Computed values

Compound; Space group; Method; Small-sphere absorption in water over the 400–700 nm range [μm²/μm³]; Small-sphere absorption in water over the 700–1350 nm range [μm²/μm³]
CuAu7Al2; I4/mmm; DFT-r2SCAN; 22; 1.2